DFT results

SrMg2InSn (I4mm), +5.4% shear strain between [110] and [001]; HISS+SOC; calculated bandgap energy: 0.0 eV
NiCrSe2 (P-31m), on the lattice of TiCrSe2; BLYP (remark: doubtful); DOS within ~0.4 eV of E_F: 0.607 states/eV per atom; spin polarisation of the electronic states near the Fermi level: 26.94 %; largest atomic spin magnetic moment: 3.484 μB
InHg2AgSe2S2 (Cm); HISS; calculated smallest valence-to-conduction band gap at the same k-point: 0.750 eV
HfV2O (Cmmm); DFT-r2SCAN; cell volume per atom: 13 A^3/atom
ordered Hf0.25Ti0.75Zn (I4/mmm); DFT-r2SCAN; a-axis length: 5.852 Å; lattice parameter c: 7.426 Å; ρ: 7.622 g/cc; average nearest-neighbor distance ⟨d_NN⟩: 2.780 Å
MoTi (Cmmm); DFT-HSE06; DOS within ~0.2 eV of E_F: 0.827 states/eV per atom; average Fermi velocity: 5.838 10⁵ m/s
PbInI2Br (Cm); B1WC; calculated smallest valence-to-conduction band gap at the same k-point: 2.299 eV
Hg4MgSTe4 (I-4m2), +0.75% biaxial strain in the (001) plane; MACE-MPA-0 (machine-learned potential); cell volume per atom: 35 A^3/atom